Within BLYP, a neutral Mg vacancy (6-fold site) in ordered MgSi0.5Ge0.5O3 in No. 1 (supercell of 30 atoms) (remark: doubtful) is found to have a theoretical largest gap near E_F of 0.751 eV. the Al5Ni4Ru(101) surface in No. 83 (10.7 Å thin film) was studied in GGA-PBEsol, where its density of states within about 0.2 eV of the Fermi energy equals 0.527 states/eV per atom. Within BLYP, a neutral native Sr interstitial in CuSr2O2Cl in No. 166 (supercell of 24 atoms) is found to have a theoretical largest gap near E_F of 1.754 eV and a theoretical ε(lowest unoccupied) − ε(highest occupied) of 1.754 eV. A Tl-for-Al substitution in AlV4MgC2 in No. 187 (1-in-4 replacement) was studied in PET-MAD-S 1.6 (machine-learned potential), where its substitution energy equals 1.50 eV. the PdNb(100) surface in No. 12 (9.1 Å thin film) was studied in MS1, where its work function equals 4.31 eV. A Ta-for-Ca substitution in C15 Rh2Ca (1-in-8 replacement) was studied in GGA-PBEsol (remark: doubtful), where its substitution energy equals 0.56 eV. Within r²SCAN, a N-for-O substitution in NiAg2O2 in No. 166 (x_N = 7.14%) is found to have a density of states within about 0.4 eV of the Fermi energy of 0.326 states/eV per atom and a maximum site-projected spin moment of 0.914 μ_B. Cs2P2MnSe6 in No. 14 was studied in r²SCAN, where its maximum site-projected spin moment equals 4.545 μ_B. Within r2SCAN+SOC, a Bi-for-Pb substitution in NbTiPb2O6 in No. 225 (1-in-8 replacement) is found to have a density of states within about 0.4 eV of the Fermi energy of 0.292 states/eV per atom. the Ni3PdPtFe5(010) surface in No. 38 (5.4 Å thin film) was studied in r²SCAN, where its work function equals 4.65 eV. Within GGA-PBEsol, the PdRu3Zr2Si3(010) surface in No. 38 (10.9 Å thin film) is found to have a work function of 3.83 eV. Within optB86b-vdW, neutral Al on the Y site in Al3Pd2IrY3 in No. 157 (supercell of 27 atoms) is found to have a density of states within about 0.4 eV of the Fermi energy of 0.657 states/eV per atom.